First-principles data

LDA gives a (11-20) slab of chromium diboride (≈7-Å-thick layer) a computed bandgap energy of 0.00 eV.
HSE06@PBE gives TaNb3As4O20 [Pm, No. 6] a computed bandgap energy of 4.41 eV.
HSE06@PBE predicts that the (010) surface of Ge2STe [Cm, No. 8] (9.9 Å slab) has a computed bandgap energy of 0.96 eV.
LDA predicts that GeSi3O8 [C2/m] has a computed bandgap energy of 3.80 eV.
PBE0@PBE gives the (110) surface of zinc-blende gallium nitride [F-43m, No. 216] (9.5 Å slab) a computed bandgap energy of 3.53 eV. When bulk GaN (zincblende, F-43m) is measured, the band gap is 3.3 eV (low temperature).
rev-vdW-DF2 gives CdFeCl4 [C2/m, No. 12] a computed bandgap energy of 0.00 eV.
PBEsol gives CsCl-type SiCo [Pm-3m] a computed bandgap energy of 0.00 eV.
HSE06@PBE gives ReAg2Cl6 [R-3, No. 148] a computed bandgap energy of 2.29 eV.